Calculated properties

Q: What does RPA@r²SCAN give for HfTaPdSi2 in Cm?
A: The excess enthalpy over a mechanical mixture of Immm Hf2PdSi2 and Immm Ta2PdSi2 is -18.77 meV per atom.